DFT results

- Fe5Si (space group P-62m), under biaxial strain of +1% in the (0001) plane: PBEsol+SOC density of states within about 0.2 eV of the Fermi energy 1.158 states/eV per atom, maximum atom-resolved spin moment 0.977 μ_B, maximum magnitude of the site-projected orbital moment 0.030 μ_B
- ErNiAs (space group F-43m): PBEsol net magnetic moment μ 0.97 μB per atom